PBEsol gives the (001) face of Pt-Pd-Sn compound Pt<sub>2</sub>Pd<sub>8</sub>Sn (space group C2/m, no. 12) (17.8 Å thick layer) a work function Φ of 5.03 eV.
r2SCAN gives the (100) face of La-Ir-Cu compound La<sub>2</sub>Ir<sub>2</sub>Cu (space group Immm, no. 71) (6.4 Å thick layer) a specific surface energy of 1.21 J/m2.